Computed values

orthorhombic SrCuIn2 (space group Cmcm, No. 63) by r²SCAN => volume-normalized absorption cross section of a small nanosphere in water (400–700 nm) 16 μm²/μm³, volume-normalized absorption cross section of a small nanosphere in water (700–1350 nm) 6.5 μm²/μm³
orthorhombic CaAu4In (space group Cmcm, No. 63) by r²SCAN => unscreened plasma energy of the conduction electrons 5.50 eV, lowest bare plasma energy over all polarisations 4.68 eV, energy of the lowest plasmon mode 9.78 eV, −ε′/ε″ (633 nm) 1.1, percentage of solar radiation absorbed by an opaque slab 27 %, visible light transmittance of a 10 nm film 31 %
monoclinic Ca3CuAu (space group C2/m, No. 12) by r²SCAN => C46 -3.1 GPa
cubic Rb4CaCd3F12 (space group Im-3m, No. 229) by HSE => calculated band gap including spin-orbit coupling 5.75 eV
orthorhombic ZrCoB4 (space group Pbam, No. 55) by r²SCAN => colour parameter L* 72, CIELAB a* 3, b* coordinate in CIELAB colour space 3, metric chroma C*_ab 5
monoclinic Cs2Hg3I8·H2O (space group Cm, No. 8) by r2SCAN+rVV10 => pressure derivative of the band gap -74.0 meV/GPa, calculated slope of E_g versus the natural logarithm of volume 0.92 eV, calculated a_V (lowest direct gap) 0.92 eV, bulk modulus B 12.4 GPa
rhombohedral Na3TeO3F3 (space group R3, No. 146) by r²SCAN => electron eff. mass (ab plane) 0.77 m_e, electron effective mass m_e* along the c direction 0.67 m_e
monoclinic C2H8MnN10 (space group P21, No. 4) by r2SCAN+rVV10 => maximum spin moment within an atomic sphere 4.08 μB, stabilization energy of the best altermagnetic state over the best competing magnetic state -22 meV per magnetic atom
trigonal AcIF2 (space group P-3m1, No. 164) by r2SCAN+rVV10 => V_zz at the Ac nucleus 12.8 ×10²¹ V/m², asymmetry parameter of the electric field gradient at Ac 0.00, V_zz at the I nucleus 2.70 ×10²¹ V/m², asymmetry parameter of the electric field gradient at I 0.00, magnitude of the I quadrupole coupling constant 44.9 MHz, position of the highest-frequency peak in the iodine NQR spectrum 13.5 MHz
orthorhombic Ba6Au5Ge (space group Cmmm, No. 65) by r²SCAN => energy width ΔE of the hyperbolic window 0.00 eV, mean imaginary part of the interband dielectric function from 800 to 2500 nm 27
triclinic MnC6O6N2H6S2F6 (space group P-1, No. 2) by r2SCAN+U+rVV10 => magnetic moment per atom 0.17 μB per atom
Rb2CaUTe4 (space group P2/m) by r2SCAN+rVV10 => magnitude of m_s(U) with SOC 2.01 μB
CsGd2Ag3Te5 (space group Cmcm) by r2SCAN+rVV10 => ΔE_f -1.04 eV/atom
trigonal AgIr2O6 (space group P-31m, No. 162) by r²SCAN => magnetic moment per atom 0.00 μB per atom
monoclinic RhSbAs (space group P21/c, No. 14) by r2SCAN+SOC => spin-splitting energy ΔE (VB) 0.00 meV, spin-splitting parameter α of the valence band 0.00 eV Å, SOC-induced conduction-band spin splitting 0.00 meV, coefficient α of the linear-in-k spin splitting in the conduction band 0.00 eV Å
monoclinic C15H11BrF3NO2S (space group P21, No. 4) by r2SCAN+SOC => spin-splitting energy ΔE (VB) 3 meV, SOC-induced conduction-band spin splitting 0.00 meV